ωB97M-V/SMD//B3LYP-D4 run on aqueous GeH-Ge at a corner of a ten-atom cage cut from germanium and capped with H, as on a (111) face, prior to attack on the bond marked by the dash finished: Wiberg bond index (WBI) for the Ge-Ge bond to the departing group = 0.98, IAO charge on the central Ge atom = 0.04 e, IAO-derived partial atomic charge on the Ge being displaced = 0.17 e, E(HOMO) = -8.899 eV, ε_LUMO (orbital may be diffuse) = 0.932 eV
ωB97M-V/SMD//B3LYP-D4 run on Ge(OH)F2–GeH3 molecule in water, prior to attack on the bond marked by the dash finished: Wiberg bond index (WBI) for the Ge-Ge bond to the departing group = 0.90, IAO charge on the central Ge atom = 1.45 e, IAO-derived partial atomic charge on the Ge being displaced = 0.33 e, E(HOMO) = -10.758 eV, ε_LUMO (orbital may be diffuse) = 0.664 eV
ωB97M-V/SMD//B3LYP-D4 run on transition state in the aqueous oxidation of the Ge-Ge bond of Ge(GeH3)(SiH3)(OH)-GeH3 (a cluster model of SiGe) by H2O2, 3 further explicit waters, etchant at 1 mol/L, one-step oxidation; at this point: 2 Ge-O bonds form, Ge-Ge breaks and O-O breaks finished: Wiberg bond index (WBI) for the Ge-Ge bond to the departing group = 0.75, IAO charge on the central Ge atom = 0.52 e, IAO-derived partial atomic charge on the Ge being displaced = 0.27 e, Wiberg index of the developing Ge···O bond = 0.38
ωB97M-V/SMD//B3LYP-D4 run on transition state in the aqueous oxidation of the Ge-Ge bond of GeH3-GeH3 (a cluster model of germanium) by peracetic acid, 3 further explicit waters, etchant at 1 mol/L, one-step oxidation; at this point: 2 Ge-O bonds form, Ge-Ge breaks, O-O breaks and H transfer (remark: probably too high, as this functional overestimates saddles with a long O-O bond) finished: Wiberg bond index (WBI) for the Ge-Ge bond to the departing group = 0.70, IAO charge on the central Ge atom = 0.37 e, IAO-derived partial atomic charge on the Ge being displaced = 0.36 e, Wiberg index of the developing Ge···O bond = 0.23